DFT results

r²SCAN predicts that Ni₂ZnB (No. 12) (face: (3 1 0), rich: Zn) has a surface formation energy of the most stable termination of the (310) facet at the upper limit of the zinc chemical potential of 1.86 J m-2.